AlP (F-43m) with Te on 3.12% of the P sites (7.6×10²⁰ cm⁻³) (periodic array of neutral dopants, at the undoped r2SCAN lattice, no spin-orbit coupling) was studied in HSE06 on r2SCAN geometries (remark: not checked against measurements), where its number of conduction-band electrons per donor equals 1 and its theoretical E<sub>g</sub> (undoped host) equals 2.285 eV.
substitutional Ta on the S site in freestanding 2H-WS<sub>2</sub> monolayer was studied in dielectric-dependent range-separated hybrid r2SCAN (remark: such values missed their lab check), where its (+1/0) donor level above the valence band equals 1.42 eV, its (+1/0) donor level below the conduction band equals 1.50 eV and its vacuum-referenced (+1/0) charge transition level equals -5.01 eV.